Simulation summary

According to GGA-PBEsol, TiMoSeS (P3m1) has a N(E) within ~0.4 eV of E_F of 0.699 states/eV per atom.